r2SCAN meta-GGA gives Nb$_{4}$Ga$_{3}$ (space group P6/mmm) an average volume per atom of 16 Å^3/atom.
r2SCAN meta-GGA predicts that Ti$_{4}$AuAsC$_{2}$ (space group P$\bar{6}$m2) (constrained to the Ti$_{4}$AuAsN$_{2}$ lattice) has a mean density of states in a window of roughly ±0.2 eV centred on E$_{F}$ of 0.653 states/eV per atom.
r2SCAN+rVV10 gives Mo$_{2}$VSe$_{2}$Te$_{4}$ (space group P3m1) (+2% biaxial (0001) strain at constant perpendicular cell length) a largest atomic spin magnetic moment of 1.369 Bohr magnetons, an elastic strain energy of 8.766 meV/atom and an average in-plane stress (σ$_{xx}$ + σ$_{yy}$)/2 (tensile > 0) of 2.631 GPa.
PET-MAD-S 1.6 (machine-learned potential) gives SrVAsO$_{6}$ (space group P312) a minimum optical phonon frequency ω$_{min}$ at the Γ point (imaginary modes negative) of 42.89 cm^-1.
r2SCAN meta-GGA gives Co12Cu3Pd (space group P-6m2) a mean density of states in a window of roughly ±0.4 eV centred on E$_{F}$ of 0.758 states/eV per atom, a spin polarization near E$_{F}$ of -66.65 % and a largest atomic spin magnetic moment of 1.929 Bohr magnetons.
MACE-MPA-0 (machine-learned potential) predicts that CaMgOS (space group P6$_{3}$mc) has an average volume per atom of 18 Å^3/atom.
vdW-DF-cx gives hexagonal delafossite YCuO$_{2}$ ((0001)-plane biaxial strain: -3%) an electron effective mass m* of 0.67 m₀.
PET-MAD-S 1.6 (machine-learned potential) gives Zr3Mo13 (space group Amm2) a bulk modulus B of 161 GPa.